DFT results

Formula  Method  Energy change on exchange with a surface atom [eV]
one adsorbed Si atom on an Ir(110) substrate  DFT-PBEsol  0.771